formula	symmetry	theory	energy of mixing from Mg2Ga2Te2Se3 and Mg2Al2Te2Se3 in the P-3m1 structure [meV/atom]
Mg4Al3GaTe4Se6	Cm	BEEF-vdW	-0.586